bare β-Ga2O3(010), surface Ga atom (bonded to 3 O, and to Cl of the adsorbate; level with the adsorbate-free surface's top heavy atom; one of 2 alike) beside intact adsorbed HfCl4, coverage 0.73 per nm²
functional: r²SCAN ΔSCF on r²SCAN+rVV10 geometries
remark: its lab check passed, but had no case like this; the surface is metastable, as it has a lower form; its calibration, in a metal, may not carry over; at best metastable, as a reacted form is lower; a bond of the surface opens
Ga 2p3/2 BE (vs. E_vac of the adsorbate-free surface, one-point calibration to experiment): 1123.84 eV

GaN(10-10) with one NH2 adsorbed at each top-layer Ga site and one H at each top-layer N site, surface Ga atom (bonded to 3 N, and to C of the adsorbate; 1.7 Å below the adsorbate-free surface's top heavy atom) beside reacted CO (turned into CH2NO (with NH2 from the slab, on Ga)), adsorbed at a surface density of 1.01 × 10¹⁴ per cm²
functional: PBEsol ΔSCF on r²SCAN+rVV10 geometries
remark: its lab check passed, but had no case like this; its calibration, in a metal, may not carry over; other products may be lower
Ga 2p3/2 BE (vs. E_vac of the adsorbate-free surface, one-point calibration to experiment): 1120.91 eV